Calculated properties

With r2SCAN meta-GGA, we obtain for BaIr2GaAs (I4mm) a CIE L* of 71, an a* of 2, a colour coordinate b* of 1 and a CIELAB chroma C* of 2.
Calculations on LaRuIrGe₂ (No. 119) with r2SCAN meta-GGA yield a CIE L* of 72, an a* of 0.00, a colour coordinate b* of 2 and a CIELAB chroma C* of 2.
Calculations on Zr₃Ir₂CuZn₂Al (No. 38) with r2SCAN meta-GGA yield a CIE L* of 80, an a* of -3, a colour coordinate b* of 2 and a CIELAB chroma C* of 4.
With r2SCAN meta-GGA, we obtain for Sr₄CdTl₃ (No. 139) a CIE L* of 81, an a* of 7, a colour coordinate b* of -3 and a CIELAB chroma C* of 8.
Calculations on Sr₂Pd₃Al₄Ge (No. 115) with r2SCAN meta-GGA yield a CIE L* of 86, an a* of -1, a colour coordinate b* of 8 and a CIELAB chroma C* of 8.
Calculations on SrAu₃Ge (No. 129) with r2SCAN meta-GGA yield a CIE L* of 82, an a* of -2, a colour coordinate b* of 7 and a CIELAB chroma C* of 7.
Calculations on La3PSe2 (C2/m) with r²SCAN+rVV10 yield a CIE L* of 44, an a* of -6, a colour coordinate b* of -19 and a CIELAB chroma C* of 20.
Calculations on Au5Al2 (C2/c) with r2SCAN meta-GGA yield a CIE L* of 87, an a* of 1, a colour coordinate b* of 5 and a CIELAB chroma C* of 5.